{"compound": "PdPtNi8", "space_group": "P4/m", "method": "HSE06", "remark": "doubtful: it relaxed to a cell whose proportions differ from the given one's by over 8%", "near-Fermi-level density of states (DOS, window half-width ≈ 0.4 eV) [states/eV per atom]": 0.394, "near-EF spin polarization [%]": -42.98, "maximum spin magnetic moment on a single atom [μ_B]": 0.972, "energy of mixing ΔE_mix (reference states: PtNi4 and PdNi4, both in space group I4/m) [meV/atom]": -0.022}
{"compound": "Ta4AlC2As", "space_group": "P-6m2, no. 187", "method": "r2SCAN", "near-Fermi-level density of states (DOS, window half-width ≈ 0.2 eV) [states/eV per atom]": 0.325}
{"compound": "NiAg2In", "space_group": "I4/mmm, no. 139", "method": "PBEsol", "enthalpy of formation [eV/atom]": 0.03}
{"compound": "Ga5Si", "space_group": "P-62m, no. 189", "system": "in the Al5Si lattice", "method": "AM05", "near-Fermi-level density of states (DOS, window half-width ≈ 0.2 eV) [states/eV per atom]": 0.393}
{"compound": "AlLaPt", "space_group": "P4/nmm", "method": "HSE06", "theoretical bandgap energy [eV]": 0.00}
{"compound": "K3EuBi2S6", "space_group": "C2/m", "method": "MACE-MPA-0 (machine-learned potential)", "arithmetic mean of the Voigt and Reuss shear moduli [GPa]": 22.98, "E_VRH [GPa]": 56.59, "Voigt-Reuss-Hill Poisson ratio ν_VRH": 0.231, "speed of sound (longitudinal, polycrystalline) [km/s]": 3.883, "S-wave velocity of the polycrystalline material [km/s]": 2.295, "Debye temperature derived from elastic moduli [K]": 249.6}
{"compound": "CsK2As", "space_group": "Fm-3m", "method": "PBEsol", "atomic volume [Å^3/atom]": 34.1}
{"compound": "SOD-ZnO", "method": "r²SCAN+D3(BJ)-ATM", "theoretical lowest direct bandgap [eV]": 1.394, "experiment": "ZnO (P63mc): band gap 3.3 eV (298 K)"}